{"formula": "VCoSi", "sg": "Pnma", "case": "+1.8% shear strain between [100] and [010]", "xc": "PBEsol", "near-Fermi-level density of states (DOS, window half-width ≈ 0.4 eV) [states/eV per atom]": 0.751, "strain energy Es [meV per atom]": 1.933, "shear stress [GPa]": 2.931}
{"formula": "orthorhombic AlCu2Ir2Ti3", "sg": "Pmm2, no. 25", "xc": "PBEsol", "heat of formation [eV atom⁻¹]": -0.4}